Crystal  Space group  System  Theory  Work function φ [eV]
Zr2ZnN  R-3m  (11-20) surface, 9.8 Å film  vdW-DF-cx  2.73
Ge2NiPt (010) surface  P2_1/m  9.0 Å film  TASK  4.63
Pd3Sc2Zr (110) surface  P4/mmm  9.1 Å film  r²SCAN  3.65
MgRu6V5  -  (001) film, about 13 Å thick ({110} on the underlying cubic axes), with Os for the outermost Ru  rev-vdW-DF2  5.20
MoTa (010) surface  C2/m  6.8 Å film  HSE  4.81
YNiAl3  Pnma  (001) surface, 10.6 Å film  GGA-PBEsol  3.00
CoNi2Si2Ti (001) surface  P2_1/m  13.9 Å film  GGA-PBEsol  4.70
CoIr6Ru5 (001) surface  Immm  17.0 Å film  r²SCAN  5.21